First-principles data

When a neutral Sc vacancy (site 2 of 2) in Sc6Sb3AsSe2 in C2/m (36-atom cell, from the pure elements) is calculated with HSE06 (remark: doubtful: it includes the strain energy of another functional's geometry), the formation energy E_f is 2.08 eV.

When the AuAg4Sn(110) surface in #38 (7.7 Å thin film) is calculated with HSE06 (remark: doubtful: the cells may differ in a second way, such as a distortion that only some of them made, so their differences needn't come from the stated change), the density of states within about 0.2 eV of the Fermi energy is 0.281 states/eV per atom.

When Mg9CdAu6 in P-6 (close pair) is calculated with PBEsol, the density of states within about 0.4 eV of the Fermi energy is 0.325 states/eV per atom and the E(pair) − E(isolated defects) is 0.089 eV.

We ran r²SCAN on the (101) surface of Hf4FeSi in P4/mcc (4.1 Å film) and found that its specific surface energy is 2.06 J m-2.

When Hf substituting for Zr in Mg3Zr2 in R-3m (1 in 14) is calculated with AM05, the density of states within about 0.4 eV of the Fermi energy is 0.787 states/eV per atom.

When the YScCS(11-20) surface in #160 (7.1 Å thin film) is calculated with HSE06, the computed direct band gap is 1.568 eV.

We ran HSE06 on RbLi2YCl6 in #148 and found that its computed largest energy gap near the Fermi level is 6.741 eV and its computed electronic gap between occupied and empty levels is 6.741 eV.

We ran SevenNet-l3i5 (machine-learned potential) on KCuTe in #187 and found that its single-crystal elastic constant C44 is 7.90 GPa, its Poisson's ratio (Hill) is 0.284, its aggregate compressional wave velocity VP is 3.275 km/s, its transverse elastic wave velocity in the polycrystal is 1.799 km/s and its θD from the mean sound velocity is 192.6 K.

When Fe-site Pd (site 4 of 4) in Fe13Ge3 in #221 (with 3.85% palladium) is calculated with r²SCAN, the density of states within about 0.4 eV of the Fermi energy is 0.619 states/eV per atom, the spin polarization around the Fermi energy is -42.39 %, the net magnetic moment of the simulation cell (spin only) is 64.05 μB and the maximum local spin moment is 2.945 μB.

We ran HSE06+D3(BJ) on Y4O2I3Br in Cm and found that its computed Eg is 0.30 eV.

When Ge substituting for Si (site 1 of 4) in TiNi3Si8 in R-3m (4.17% Ge) is calculated with r²SCAN, the density of states within about 0.4 eV of the Fermi energy is 0.364 states/eV per atom.

We ran PET-OMat-S (machine-learned potential) on MnRu5Al4 in #123 and found that its formation energy is -0.52 eV atom⁻¹.

When Sc-site Na in CrB-type ScSi (1 out of 14) is calculated with HISS, the density of states within about 0.4 eV of the Fermi energy is 0.356 states/eV per atom.

When a neutral Zr vacancy in Zr2Co2Al in Immm (30-atom cell) is calculated with AM05, the density of states within about 0.4 eV of the Fermi energy is 0.906 states/eV per atom.

When Ag-site Cu in SrAg2GaSn in #107 (1 out of 10) is calculated with r²SCAN, the density of states within about 0.4 eV of the Fermi energy is 0.410 states/eV per atom.

When Mg5AuZn2 in #140 is calculated with PBEsol, the formation energy is -0.21 eV atom⁻¹.